MnRh₄Ir in Cmmm
functional: DFT-r2SCAN
absolute value of the nuclear quadrupole coupling constant of iridium: 125 MHz
maximum iridium nuclear quadrupole resonance (NQR) frequency: 62.9 MHz

BaCaPtAl in R3m
functional: r2SCAN+rVV10
absolute value of the nuclear quadrupole coupling constant of calcium: 0.298 MHz
maximum calcium nuclear quadrupole resonance (NQR) frequency: 0.064 MHz
platinum electric field gradient (V_zz): 10.2 ×10²¹ V/m²
asymmetry parameter of the electric field gradient at Pt: 0.00
aluminum electric field gradient (V_zz): 3.17 ×10²¹ V/m²